## wurtzite Al0.67Sc0.33N(0001) film sandwiched between two Mo(110) electrodes under short-circuit boundary conditions, 8 cation planes thick, ordered alloy with zigzag chains of the rarer cation, bcc Mo strained to fit the film, single domain, with 1/3 F added for each outermost cation at its top interface, polarized toward the top interface
LDA on r2SCAN+rVV10 geometries results
remark: not checked against measurements; includes any change in the interface's reconstruction
energy change from the stoichiometric interface (relative to F2 at 0 K, uncorrected): -3.91 eV per F added